At the DD-r²SCAN level, an Ir_Al center in wurtzite aluminum nitride (P6_3mc) (spin state with total moment 3 μB for defect charge -1 and 2 μB for defect charge -2) (remark: such values missed their lab check) shows a Franck–Condon shift d_FC in charge state -1, from the geometry of charge state -2 of 1.06 eV, a HR factor, q = -1, starting at the q = -2 geometry of 60, an effective vibrational quantum ħΩ at charge -1 along the generalized coordinate Q between charge states -1 and -2 of 15 meV, a Franck–Condon shift d_FC in charge state -2, from the geometry of charge state -1 of 0.94 eV, a HR factor, q = -2, starting at the q = -1 geometry of 42 and an effective vibrational quantum ħΩ at charge -2 along the generalized coordinate Q between charge states -1 and -2 of 18 meV.

According to DD-r²SCAN, a Rh_Si center in 3C-silicon carbide (F-43m) (spin state with total moment 1 μB for defect charge 0 and 2 μB for defect charge -1) (remark: such values missed their lab check) has a Franck–Condon shift d_FC in charge state 0, from the geometry of charge state -1 of 0.29 eV, a HR factor, q = 0, starting at the q = -1 geometry of 4.1, an effective vibrational quantum ħΩ at charge 0 along the generalized coordinate Q between charge states 0 and -1 of 60 meV, a Franck–Condon shift d_FC in charge state -1, from the geometry of charge state 0 of 0.29 eV, a HR factor, q = -1, starting at the q = 0 geometry of 4.0 and an effective vibrational quantum ħΩ at charge -1 along the generalized coordinate Q between charge states 0 and -1 of 61 meV.

According to HSE06 hybrid DFT, a C_O-Li_i pair in alpha-quartz silica (spin magnetic moments of 1 and 2 μB in charge states +2 and +1, respectively, metastable in charge state +1) (remark: one charge is never the lowest (negative U); the pair isn't bound at some charges; such values missed their lab check) has a Franck–Condon shift d_FC in charge state +2, from the geometry of charge state +1 of 2.01 eV.

At the r2SCAN meta-GGA level, a Sb_Si-Si_i pair in diamond cubic silicon (Fd-3m) (spin magnetic moments of 0 and 1 μB in charge states +3 and +2, respectively, metastable in charge state +2) (remark: the pair isn't bound at some charges; such values missed their lab check) shows a Franck–Condon shift d_FC in charge state +3, from the geometry of charge state +2 of 0.34 eV, a HR factor, q = +3, starting at the q = +2 geometry of 17, an effective vibrational quantum ħΩ at charge +3 along the generalized coordinate Q between charge states +3 and +2 of 20 meV, a Franck–Condon shift d_FC in charge state +2, from the geometry of charge state +3 of 0.20 eV, a HR factor, q = +2, starting at the q = +3 geometry of 10 and an effective vibrational quantum ħΩ at charge +2 along the generalized coordinate Q between charge states +3 and +2 of 19 meV.

At the HSE06 hybrid DFT level, an Ag_In center in cubic indium oxide (at the In site with 6 O neighbors (average distance 2.18 Å), spin moment 0 μB in the +2 charge state and 1 μB in the +1 charge state) (remark: a lower electronic state was found; such values missed their lab check) shows a Franck–Condon shift d_FC in charge state +2, from the geometry of charge state +1 of 0.86 eV, a HR factor, q = +2, starting at the q = +1 geometry of 18, an effective vibrational quantum ħΩ at charge +2 along the generalized coordinate Q between charge states +2 and +1 of 43 meV, a Franck–Condon shift d_FC in charge state +1, from the geometry of charge state +2 of 0.98 eV, a HR factor, q = +1, starting at the q = +2 geometry of 24 and an effective vibrational quantum ħΩ at charge +1 along the generalized coordinate Q between charge states +2 and +1 of 37 meV.

At the HISS level, an Al_i center in alpha-alumina (spin state with total moment 0 μB for defect charge +3 and 1 μB for defect charge +2) (remark: one charge is never the lowest (negative U); from an extrapolated curve; such values missed their lab check) shows a Franck–Condon shift d_FC in charge state +2, from the geometry of charge state +3 of 3.34 eV and a HR factor, q = +2, starting at the q = +3 geometry of 54.